First-principles data

[r2SCAN+rVV10] chalcostibite CuSbS2 [Pnma], (102) surface, ending in S over 2 Cu: perpendicular relaxation of the outermost sulfur atoms away from the slab's central plane = 0.05 angstrom
[DFT-r2SCAN] Nd₃RuO₇(100) surface [Amm2], Nd₂O₃-terminated, with 2 O beneath, from the bulk band edges (remark: 4f levels left out): IP = 4.22 eV